DFT results

Bi2S3, isolated sheet by PBE+D3(BJ) -> ionization energy 6.44 eV